First-principles data

anatase TiO₂ with 3 Ti replaced by Hf in a supercell of 8 formula units, P2, one SQS, σ_ij = 0 by DD-PBE0 on r2SCAN+rVV10 geometries (remark: not checked against measurements) -> calculated VBM–CBM gap 3.90 eV
reaction SiH3Cl* → SiH3* + Cl* on Si-terminated C54-TiSi2(111) precovered with 10.3 Cl per nm², surface cell area 1.36 nm² by optB88-vdW//rev-vdW-DF2 (remark: the same calculation in rev-vdW-DF2 missed its lab check on clean surfaces' barriers; the layer has a lower arrangement that the search missed; the barrier may be too high, as the path starts above the reactants' lowest state; the surface itself rearranges; counts from the reactant's rearranged layer; the top may be too high, as its layer is in a higher form than the reactant's; may include a further rebuilding of the surface; the clean surface's value is doubtful) -> ΔΔE_TS (covered − clean, each vs. gas phase) 2.10 eV
an adlayer of cod on Ir(211), 1.09 nm² cell, cod: 1,5-cyclooctadiene by r2SCAN+rVV10//rev-vdW-DF2 (remark: not checked against measurements; a forced packing, past saturation) -> ΔE_ads per adsorbate (mean, 3.7 nm^-2, negative = exothermic) -1.88 eV
As₂Se₃ glass, reaction As-As + H2O → As-OH + H-As of one molecule with one As-As bond, lowest identified by screening such bonds by rev-vdW-DF2 on r2SCAN+rVV10 geometries (remark: barely checked against measurements; a learned potential made the glass; probably about 0.2 eV too low, to judge by coupled cluster on molecules; a higher saddle may lie on the way) -> relative TS energy ΔE_TS (w.r.t. the gas-phase reactant and guest-free glass) 0.86 eV